First-principles data

When Ca₅Ge₃F (I4/mcm) is calculated with r²SCAN, the resistivity times mean free path along worst axis is 88.2 ×10⁻¹⁶ Ω m² and the spin polarisation of current is -62 %.